| crystal | symmetry | case | theory | Curie temperature by linear response [K] |
|---|---|---|---|---|
| FeCo₄Ga | C2/m, #12 | transition: Curie | r²SCAN linear response, Monte Carlo | 1641 |